A Ga atom (bonded to 5 O at 1.83 to 2.15 Å) in amorphous InGaZnO4 of low density (5.24 g/cm³) (defect-free, quenched sample 7) was studied in r2SCAN with semicore states (remark: such values missed their lab check; a learned potential made the glass), where its quadrupole coupling C_Q of ⁷¹Ga equals -14.2 MHz.